Relaxed structures from a DFT study of In on P's site near the interface of pseudomorphic In0.5Ga0.5As on InP(001)

They can include metastable forms and reference structures, such as a clean host or a free molecule. Learned potentials proposed many of the starting structures, and made any amorphous part.

A periodic cell (As112Ga48In145P79, charge -1, net moment 1 μB), relaxed in HSE06:
384
Lattice="11.8138 11.8138 0 -11.8138 11.8138 0 0 0 35.5036" pbc="T T T"
As -1.534 1.569 0.749
As 1.536 4.338 0.746
As -1.533 7.474 0.747
As 4.371 7.474 0.746
As 1.535 10.242 0.747
As 7.44 10.243 0.749
As -7.441 13.382 0.748
As -4.372 16.15 0.749
As -7.438 7.474 0.755
As -4.369 10.243 0.751
As -1.534 13.379 0.751
As 4.371 13.379 0.751
As 1.536 16.146 0.755
As 7.444 16.151 0.75
As -1.537 19.287 0.752
As 1.536 22.06 0.752
In 0 0.001 2.182
Ga -2.952 2.954 2.233
Ga 2.953 2.955 2.229
In -5.903 5.905 2.185
In 0.001 5.906 2.18
In 5.905 5.907 2.179
Ga -8.859 8.861 2.233
Ga -2.95 8.859 2.232
Ga 2.954 8.859 2.231
Ga 8.858 8.86 2.232
In -5.905 11.814 2.179
In 0.002 11.811 2.182
In 5.907 11.812 2.183
Ga -2.954 14.766 2.231
Ga 2.955 14.763 2.236
In 0 17.719 2.183
As -1.597 4.456 3.673
As 4.308 4.456 3.672
As -4.307 7.361 3.674
As 1.596 7.361 3.673
As -7.503 10.363 3.673
As -1.597 10.36 3.674
As 4.308 10.36 3.674
As 10.214 10.362 3.672
As -10.217 13.271 3.671
As -4.31 13.268 3.673
As 1.596 13.265 3.675
As 7.503 13.268 3.674
As -1.599 16.267 3.673
As 4.31 16.267 3.675
As -4.314 19.175 3.672
As 1.596 19.175 3.673
In 0.001 2.957 5.119
In -5.905 8.863 5.117
In 0 8.861 5.121
In 5.904 8.86 5.12
In -5.909 14.77 5.117
In -0.002 14.767 5.118
In 5.907 14.768 5.122
In -0.002 20.676 5.117
Ga -2.952 5.909 5.163
Ga 2.952 5.909 5.162
Ga -8.86 11.82 5.157
Ga -2.954 11.815 5.16
Ga 2.952 11.813 5.163
Ga 8.859 11.816 5.162
Ga -2.958 17.722 5.158
Ga 2.953 17.722 5.16
As -4.323 4.426 6.607
As 1.582 4.427 6.609
As -1.585 7.394 6.61
As 4.319 7.394 6.61
As -10.232 10.338 6.6
As -4.324 10.333 6.607
As 1.582 10.331 6.61
As 7.488 10.332 6.606
As -7.494 13.304 6.606
As -1.587 13.3 6.607
As 4.32 13.299 6.608
As 10.229 13.302 6.606
As -4.327 16.24 6.605
As 1.581 16.238 6.604
As -1.59 19.208 6.602
As 4.323 19.21 6.603
In 0 0.006 8.075
Ga -2.953 2.958 8.077
Ga 2.952 2.959 8.078
In -5.908 5.913 8.075
In -0.001 5.911 8.081
In 5.904 5.91 8.079
Ga -8.86 8.871 8.065
Ga -2.955 8.865 8.079
Ga 2.951 8.863 8.081
Ga 8.857 8.863 8.075
In -5.909 11.82 8.073
In -0.003 11.817 8.079
In 5.904 11.815 8.078
Ga -2.958 14.772 8.073
Ga 2.95 14.771 8.075
In -0.009 17.722 8.068
As -1.594 4.435 9.545
As 4.311 4.435 9.546
As -4.319 7.39 9.543
As 1.589 7.389 9.548
As -7.502 10.345 9.537
As -1.595 10.342 9.546
As 4.312 10.34 9.547
As 10.22 10.341 9.536
As -10.225 13.298 9.543
As -4.321 13.299 9.539
As 1.588 13.296 9.543
As 7.497 13.295 9.537
As -1.598 16.247 9.538
As 4.311 16.251 9.536
As -4.319 19.202 9.543
As 1.584 19.21 9.518
In 0 2.961 11.018
Ga -2.957 5.914 11.014
Ga 2.95 5.912 11.02
In -5.911 8.871 11.01
In -0.003 8.866 11.019
In 5.903 8.863 11.018
Ga -8.861 11.822 11.011
Ga -2.96 11.825 11.009
Ga 2.949 11.82 11.014
Ga 8.859 11.818 11.005
In -5.91 14.773 11.016
In -0.008 14.772 11.011
In 5.905 14.773 11.004
Ga -2.958 17.724 11.011
Ga 2.94 17.739 10.987
In 0.002 20.679 11.002
As -4.329 4.442 12.473
As 1.58 4.447 12.487
As -1.589 7.382 12.482
As 4.319 7.381 12.486
As -10.234 10.351 12.471
As -4.331 10.36 12.474
As 1.58 10.353 12.482
As 7.493 10.352 12.473
As -7.496 13.291 12.481
As -1.593 13.29 12.477
As 4.321 13.294 12.472
As 10.226 13.285 12.473
As -4.33 16.26 12.482
As 1.574 16.279 12.454
As -1.579 19.193 12.465
As 4.3 19.203 12.457
Ga -2.956 2.957 13.924
Ga 2.952 2.963 13.938
Ga -8.869 8.87 13.927
Ga -2.962 8.876 13.923
Ga 2.95 8.87 13.938
Ga -2.961 14.775 13.931
Ga 2.945 14.801 13.895
In 5.876 17.727 13.938
Ga -2.943 20.678 13.913
In -0.002 0.004 13.965
In -0.006 5.916 13.983
In 5.898 5.91 13.984
In -5.913 11.823 13.976
In -0.012 11.819 13.972
In 5.907 11.821 13.964
In -0.005 17.728 13.972
As -1.609 4.407 15.41
As 4.297 4.418 15.433
As -4.358 7.423 15.368
As 1.594 7.415 15.423
As -7.516 10.324 15.416
As -1.601 10.314 15.42
As 4.313 10.329 15.408
As 10.22 10.314 15.407
As -10.223 13.315 15.408
As -4.318 13.325 15.421
As 7.503 13.319 15.412
As 1.585 13.364 15.367
As -1.603 16.229 15.416
As 4.3 16.23 15.402
As -4.292 19.227 15.396
As 1.592 19.228 15.417
Ga -3.012 5.922 16.8
Ga 2.943 11.875 16.797
In 0.01 2.967 16.911
Ga 2.943 5.925 16.894
In -5.918 8.869 16.907
In 0.002 8.863 16.931
In 5.924 8.861 16.888
Ga -8.866 11.829 16.866
Ga -2.959 11.819 16.859
Ga 8.866 11.815 16.853
In -5.915 14.778 16.923
In -0.006 14.773 16.908
In 5.897 14.777 16.901
Ga -2.961 17.726 16.863
Ga 2.949 17.725 16.859
In -0.004 20.681 16.916
As -4.379 4.524 18.328
As -1.613 7.282 18.267
As 4.388 7.333 18.327
As -10.283 10.437 18.349
As -4.386 10.439 18.34
As 7.448 10.435 18.332
As 1.551 10.508 18.262
As -1.54 13.205 18.343
As 4.373 13.204 18.328
As 10.28 13.202 18.333
As 1.534 16.337 18.344
As -1.539 19.111 18.347
As 4.368 19.109 18.345
As 1.49 4.552 18.364
As -7.464 13.222 18.356
As -4.386 16.355 18.353
In 2.938 3 19.92
In -0.193 5.885 19.948
In -2.963 8.849 19.882
In -8.863 8.865 19.905
In 8.85 8.865 19.907
In 3.005 9.018 19.85
In -5.921 11.826 19.945
In 0.016 11.809 19.931
In 5.941 11.848 19.941
In 8.825 14.736 19.891
In -2.961 14.777 19.896
In 2.956 14.762 19.898
In 5.907 17.716 19.945
In -0.005 0.013 19.955
In 5.87 5.921 19.963
In -0.004 17.721 19.951
P 1.471 1.504 21.407
P -1.55 4.327 21.419
P -4.438 7.4 21.401
In 1.516 7.396 21.354
P 7.375 7.404 21.406
P -7.379 10.318 21.405
P -1.509 10.347 21.377
P 4.513 10.38 21.4
P -4.432 13.308 21.395
P 1.474 13.307 21.4
P 7.378 13.314 21.419
P -7.343 16.193 21.435
P -1.472 16.221 21.404
P 4.435 16.22 21.402
P 1.469 19.219 21.404
P -1.473 22.133 21.404
In 2.966 11.802 22.846
In 0.008 2.959 22.912
In -2.968 5.884 22.859
In -5.905 8.858 22.895
In 5.9 8.854 22.905
In -8.86 11.821 22.864
In -2.967 11.825 22.856
In 8.861 11.813 22.872
In -5.887 14.748 22.904
In 0.001 14.76 22.893
In 5.899 14.762 22.905
In -2.959 17.718 22.863
In 2.953 17.718 22.859
In -0.003 20.676 22.898
In 3.006 5.863 22.965
In -0.143 8.946 22.991
P 1.507 4.366 24.422
P -1.524 7.343 24.399
P 4.504 7.353 24.426
P -10.331 10.343 24.357
P -4.419 10.334 24.358
P 1.494 10.348 24.37
P 7.395 10.337 24.363
P -7.378 13.27 24.368
P -1.473 13.271 24.357
P 4.419 13.278 24.363
P 10.337 13.276 24.365
P -4.409 16.238 24.368
P 1.482 16.246 24.354
P 7.374 16.243 24.37
P -1.481 19.188 24.356
P 4.425 19.188 24.355
In 0.021 5.879 25.826
In 2.974 8.834 25.819
In -8.86 8.858 25.827
In -5.901 11.8 25.833
In 0.015 11.817 25.842
In 5.909 11.807 25.828
In -2.939 14.757 25.832
In 2.953 14.764 25.83
In 8.861 14.76 25.83
In 0.001 17.717 25.827
In 5.898 17.715 25.835
In -2.948 20.671 25.835
In 0.001 23.621 25.837
In -2.978 8.845 25.857
In -8.854 14.715 25.877
In -5.851 17.711 25.88
P -1.475 4.421 27.31
P -4.451 7.37 27.329
P 1.482 7.373 27.302
P -7.38 10.326 27.312
P -1.472 10.329 27.303
P 4.434 10.331 27.306
P -10.338 13.249 27.345
P -4.423 13.28 27.307
P 1.482 13.295 27.32
P 7.382 13.284 27.308
P -7.364 16.225 27.317
P -1.465 16.238 27.311
P 4.426 16.24 27.312
P -4.388 19.195 27.347
P 1.477 19.193 27.305
P -1.47 22.143 27.314
In 0 2.943 28.779
In -2.951 5.894 28.78
In 2.963 5.895 28.77
In 0.007 8.85 28.768
In -5.916 8.853 28.793
In 5.914 8.857 28.777
In -8.854 11.786 28.802
In -2.947 11.805 28.777
In 2.962 11.806 28.777
In 8.862 11.808 28.778
In -5.895 14.754 28.785
In 0.006 14.766 28.787
In 5.908 14.761 28.776
In -2.925 17.711 28.803
In 2.951 17.717 28.782
In 0.005 20.667 28.782
P 1.486 4.416 30.249
P -1.479 7.385 30.249
P 4.43 7.384 30.249
P 1.485 10.323 30.248
P -4.422 10.324 30.255
P 7.392 10.327 30.257
P -7.381 13.285 30.26
P -1.478 13.291 30.255
P 4.428 13.293 30.255
P 10.331 13.29 30.258
P -4.414 16.227 30.26
P 1.486 16.235 30.263
P 7.388 16.229 30.256
P -1.463 19.201 30.273
P 4.419 19.196 30.266
P 1.483 22.124 30.272
In 0.004 5.901 31.699
In -2.949 8.853 31.739
In 2.958 8.854 31.735
In -5.9 11.806 31.712
In 0.006 11.806 31.702
In 5.911 11.811 31.706
In -8.857 14.761 31.738
In -2.947 14.758 31.748
In 2.958 14.762 31.745
In 8.86 14.761 31.744
In -5.902 17.716 31.701
In 0.011 17.716 31.722
In 5.909 17.713 31.708
In -2.95 20.671 31.745
In 0.001 23.621 31.708
In 2.954 20.661 31.761
P -1.469 4.448 33.197
P 4.439 4.447 33.196
P -4.433 7.358 33.199
P 1.473 7.358 33.195
P -7.374 10.353 33.206
P -1.468 10.353 33.198
P 4.437 10.354 33.197
P 10.344 10.355 33.206
P -10.341 13.265 33.199
P -4.432 13.263 33.205
P 1.473 13.264 33.2
P 7.378 13.265 33.204
P -1.467 16.259 33.206
P 4.438 16.26 33.206
P -4.434 19.172 33.2
P 1.475 19.168 33.221
In 0.002 2.951 34.647
In 0.004 8.855 34.645
In 5.908 8.857 34.647
In -5.905 14.765 34.647
In -2.95 5.903 34.694
In 2.956 5.904 34.691
In -5.902 8.855 34.652
In -8.858 11.812 34.697
In -2.948 11.808 34.697
In 2.956 11.809 34.695
In 8.861 11.811 34.699
In 0.004 14.761 34.652
In 5.909 14.763 34.653
In -2.952 17.717 34.697
In 2.96 17.713 34.708
In 0 20.673 34.657

A periodic cell (As112Ga48In145P79, charge -2), relaxed in HSE06:
384
Lattice="11.8138 11.8138 0 -11.8138 11.8138 0 0 0 35.5036" pbc="T T T"
As -1.535 1.572 0.75
As 1.535 4.341 0.745
As -1.533 7.476 0.745
As 4.369 7.476 0.745
As -4.369 10.245 0.75
As 1.535 10.243 0.745
As 7.438 10.245 0.75
As -7.443 13.386 0.75
As -1.535 13.381 0.75
As 4.37 13.379 0.75
As -4.375 16.153 0.75
As 7.445 16.154 0.75
As -7.438 7.477 0.756
As 1.534 16.148 0.756
As -1.541 19.29 0.755
As 1.535 22.065 0.756
In -0.001 0.005 2.184
Ga -2.952 2.955 2.233
Ga 2.952 2.958 2.229
In -5.903 5.906 2.184
In 0.001 5.908 2.178
In 5.903 5.909 2.179
Ga -8.859 8.863 2.234
Ga -2.95 8.859 2.229
Ga 2.952 8.86 2.229
Ga 8.855 8.862 2.234
In -5.906 11.816 2.177
In 0.001 11.811 2.178
In 5.905 11.813 2.183
Ga -2.955 14.767 2.229
Ga 2.954 14.763 2.234
In -0.002 17.721 2.182
As -1.595 4.456 3.673
As 4.307 4.457 3.673
As -4.304 7.361 3.673
As 1.597 7.361 3.673
As -7.502 10.364 3.672
As -1.595 10.359 3.672
As 4.307 10.358 3.673
As 10.214 10.363 3.673
As -10.217 13.274 3.673
As -4.31 13.267 3.672
As 1.597 13.262 3.673
As 7.504 13.268 3.673
As -1.6 16.266 3.672
As 4.312 16.264 3.673
As -4.316 19.175 3.673
As 1.597 19.175 3.673
In 0.001 2.957 5.122
In -5.902 8.862 5.115
In 0.001 8.86 5.122
In 5.903 8.86 5.122
In -5.908 14.769 5.117
In -0.001 14.764 5.115
In 5.908 14.767 5.123
In -0.002 20.676 5.117
Ga -2.95 5.908 5.162
Ga 2.952 5.909 5.163
Ga -8.86 11.819 5.157
Ga -2.952 11.813 5.158
Ga 2.952 11.811 5.162
Ga 8.859 11.815 5.162
Ga -2.958 17.721 5.157
Ga 2.955 17.719 5.157
As -4.32 4.424 6.607
As 1.584 4.425 6.611
As -1.582 7.391 6.61
As 4.321 7.391 6.611
As -10.23 10.336 6.599
As -4.32 10.33 6.606
As 1.584 10.328 6.61
As 7.489 10.33 6.606
As -7.492 13.301 6.606
As -1.584 13.296 6.604
As 4.322 13.295 6.606
As 10.23 13.3 6.606
As -4.325 16.238 6.604
As 1.584 16.233 6.6
As -1.589 19.205 6.601
As 4.327 19.205 6.598
In 0.002 0.002 8.076
Ga -2.951 2.955 8.078
Ga 2.955 2.955 8.08
In -5.905 5.91 8.075
In 0.001 5.909 8.085
In 5.905 5.905 8.081
Ga -8.857 8.865 8.06
Ga -2.952 8.861 8.079
Ga 2.952 8.86 8.084
Ga 8.858 8.86 8.074
In -5.905 11.816 8.073
In -0.001 11.813 8.08
In 5.904 11.811 8.08
Ga -2.954 14.767 8.07
Ga 2.952 14.766 8.073
In -0.005 17.716 8.065
As -1.591 4.429 9.546
As 4.315 4.429 9.547
As -4.315 7.386 9.543
As -7.497 10.335 9.531
As -1.59 10.335 9.545
As 4.315 10.335 9.548
As 10.223 10.336 9.535
As -10.222 13.292 9.543
As -4.315 13.293 9.535
As 1.591 13.292 9.541
As 7.499 13.292 9.537
As -1.592 16.24 9.534
As 4.315 16.244 9.532
As -4.316 19.199 9.542
As 1.591 19.202 9.511
As 1.592 7.385 9.55
In 0.002 2.955 11.022
Ga -2.954 5.908 11.017
Ga 2.954 5.907 11.023
In -5.906 8.866 11.013
In 0 8.861 11.025
In 5.906 8.857 11.022
Ga -8.856 11.81 11.006
Ga -2.955 11.818 11.009
Ga 2.95 11.815 11.018
Ga 8.86 11.813 11.006
In -5.903 14.765 11.015
In -0.004 14.766 11.014
In 5.906 14.768 11.007
Ga -2.951 17.717 11.006
Ga 2.945 17.731 10.985
In 0.008 20.668 10.994
As -4.328 4.437 12.473
As 1.584 4.439 12.486
As -1.584 7.373 12.484
As 4.323 7.374 12.486
As -10.227 10.335 12.461
As 1.585 10.348 12.485
As 7.496 10.348 12.473
As -4.323 10.353 12.473
As -7.486 13.274 12.471
As -1.585 13.28 12.477
As 4.324 13.288 12.473
As 10.227 13.277 12.473
As -4.319 16.252 12.475
As 1.58 16.273 12.454
As -1.569 19.184 12.458
As 4.307 19.192 12.456
Ga -2.955 8.869 13.928
Ga 2.953 8.861 13.944
Ga -8.852 14.759 13.926
Ga -2.953 14.765 13.931
Ga 2.949 14.795 13.9
Ga 8.859 14.765 13.927
In 5.882 17.721 13.947
Ga -2.933 20.671 13.907
Ga 2.952 20.672 13.926
In 0 5.907 13.991
In -5.905 11.814 13.98
In -0.008 11.809 13.981
In 5.907 11.814 13.971
In -5.904 17.714 13.979
In 0.001 17.721 13.974
In 0 23.61 13.954
As -1.609 4.399 15.41
As 4.313 4.396 15.41
As -4.35 7.416 15.371
As 1.599 7.407 15.426
As -7.504 10.307 15.414
As -1.591 10.3 15.425
As 4.314 10.322 15.413
As 10.22 10.307 15.408
As -10.212 13.285 15.383
As -4.307 13.314 15.42
As 7.502 13.314 15.414
As 1.589 13.357 15.371
As -1.593 16.217 15.415
As 4.304 16.224 15.407
As -4.277 19.218 15.382
As 1.596 19.224 15.417
Ga -2.995 5.928 16.816
Ga 2.931 11.859 16.815
In 0.013 2.927 16.877
Ga 2.959 5.896 16.873
In 5.939 8.849 16.874
In -5.903 8.862 16.918
Ga -8.856 11.812 16.859
Ga -2.949 11.808 16.866
Ga 8.863 11.809 16.861
In -5.906 14.767 16.922
In -0.002 14.761 16.92
In 5.9 14.77 16.915
Ga -2.954 17.716 16.859
Ga 2.953 17.721 16.864
In -0.002 20.676 16.92
In 0.006 8.848 16.953
As -4.373 4.52 18.331
As 1.51 4.489 18.298
As -1.585 7.255 18.296
As 4.416 7.306 18.285
As -10.28 10.433 18.348
As -4.362 10.419 18.35
As 7.44 10.432 18.334
As 1.561 10.484 18.285
As -7.451 13.2 18.347
As 4.372 13.197 18.334
As 10.277 13.2 18.331
As -4.374 16.344 18.347
As 1.537 16.333 18.349
As -1.54 19.106 18.347
As 4.374 19.102 18.349
As -1.526 13.187 18.351
In 3.005 8.922 19.843
In 2.948 2.987 19.903
In -0.067 5.856 19.921
In -8.857 8.864 19.907
In -2.916 8.851 19.912
In 8.844 8.861 19.907
In -5.903 11.816 19.943
In 8.839 14.747 19.906
In -2.955 14.763 19.895
In 2.956 14.752 19.908
In -0.003 0.015 19.954
In -5.893 5.902 19.954
In 5.872 5.909 19.952
In 0.007 11.773 19.96
In 5.925 11.833 19.958
In -0.004 17.717 19.953
P 1.471 1.508 21.403
P -1.525 4.354 21.401
P -4.428 7.404 21.406
In 1.46 7.435 21.392
P 7.366 7.403 21.403
P -7.374 10.319 21.405
P -1.513 10.354 21.432
P 4.482 10.361 21.394
P -4.437 13.313 21.396
P 1.47 13.301 21.406
P 7.376 13.313 21.415
P -7.333 16.175 21.416
P -1.474 16.219 21.405
P 4.438 16.22 21.404
P 1.47 19.219 21.405
P -1.475 22.133 21.401
In 0.004 2.976 22.903
In -2.932 5.909 22.867
In 2.992 5.872 22.895
In -5.895 8.863 22.897
In 5.881 8.856 22.902
In -8.858 11.826 22.858
In -2.973 11.832 22.858
In 2.949 11.787 22.865
In 8.858 11.815 22.871
In -5.889 14.749 22.899
In -0.004 14.754 22.897
In 5.906 14.766 22.909
In -2.967 17.718 22.858
In 2.955 17.718 22.86
In -0.005 20.678 22.896
In -0.049 8.907 22.981
P -4.429 4.442 24.362
P 1.5 4.39 24.408
P -1.546 7.392 24.424
P 4.475 7.358 24.412
P -10.332 10.347 24.354
P -4.431 10.349 24.369
P 7.388 10.339 24.359
P 1.464 10.408 24.426
P -7.388 13.281 24.369
P -1.488 13.288 24.369
P 4.418 13.283 24.36
P 10.336 13.282 24.36
P -4.423 16.249 24.369
P 1.479 16.248 24.355
P -1.486 19.189 24.354
P 4.426 19.192 24.355
In -0.002 0.001 25.831
In -2.953 2.955 25.825
In -5.908 5.906 25.832
In 0 5.907 25.802
In -8.861 8.862 25.824
In 2.953 8.861 25.802
In 8.859 8.862 25.829
In -5.913 11.811 25.833
In 5.904 11.812 25.824
In -2.951 14.773 25.832
In 2.953 14.766 25.831
In -0.002 17.72 25.825
In -2.997 8.855 25.873
In 0.005 11.858 25.875
In -8.873 14.736 25.864
In -5.873 17.733 25.867
P -1.476 4.431 27.306
P -4.471 7.379 27.348
P 1.474 7.384 27.294
P -7.389 10.333 27.317
P -1.488 10.348 27.315
P 4.431 10.338 27.307
P -10.344 13.258 27.342
P -4.433 13.292 27.311
P 1.48 13.33 27.349
P 7.381 13.29 27.305
P -7.374 16.236 27.312
P 4.426 16.248 27.311
P -1.472 16.25 27.317
P -4.397 19.203 27.344
P 1.474 19.198 27.305
P -1.473 22.148 27.31
In -0.008 2.952 28.772
In -2.956 5.901 28.773
In 2.952 5.908 28.758
In -5.931 8.86 28.802
In -0.001 8.861 28.758
In 5.908 8.868 28.772
In -8.864 11.796 28.799
In -2.958 11.817 28.783
In 2.959 11.816 28.774
In 8.859 11.814 28.772
In -5.907 14.767 28.78
In 0 14.791 28.803
In 5.906 14.767 28.772
In -2.934 17.723 28.8
In 2.95 17.724 28.779
In 0.001 20.673 28.778
P 1.482 4.423 30.246
P -1.484 7.393 30.246
P 4.424 7.39 30.245
P 1.479 10.331 30.246
P -4.433 10.333 30.262
P 7.391 10.333 30.258
P -7.388 13.293 30.26
P -1.486 13.305 30.262
P 4.427 13.301 30.258
P 10.328 13.295 30.257
P -4.421 16.235 30.261
P 7.385 16.235 30.257
P 1.485 16.254 30.276
P -1.468 19.209 30.274
P 4.408 19.202 30.276
P 1.478 22.13 30.274
In 2.95 2.955 31.734
In -0.001 5.907 31.691
In 5.905 5.91 31.697
In -2.954 8.859 31.734
In 2.953 8.861 31.728
In 8.86 8.865 31.744
In -5.909 11.815 31.713
In 0.001 11.814 31.697
In 5.909 11.817 31.703
In 11.809 11.814 31.706
In -2.955 14.769 31.75
In 2.956 14.769 31.744
In 8.857 14.765 31.74
In 0.006 17.73 31.728
In 5.905 17.718 31.706
In 2.944 20.669 31.765
P -1.47 4.453 33.195
P 4.434 4.453 33.195
P -4.436 7.363 33.199
P 1.47 7.363 33.191
P -7.379 10.359 33.21
P -1.471 10.359 33.196
P 4.434 10.358 33.194
P 10.341 10.361 33.209
P -10.344 13.271 33.199
P -4.437 13.27 33.208
P 1.47 13.269 33.2
P 7.377 13.27 33.205
P -1.472 16.267 33.209
P 4.437 16.265 33.21
P -4.438 19.177 33.2
P 1.469 19.177 33.231
In -0.002 2.956 34.644
In -5.905 8.859 34.65
In 0.001 8.86 34.64
In 5.904 8.862 34.644
In -5.911 14.771 34.647
In 0.001 14.765 34.65
In -2.952 5.907 34.691
In 2.951 5.91 34.687
In -8.863 11.818 34.697
In -2.951 11.812 34.694
In 2.954 11.812 34.691
In 8.858 11.816 34.699
In 5.908 14.766 34.653
In -2.957 17.724 34.697
In 2.958 17.717 34.709
In -0.006 20.681 34.662
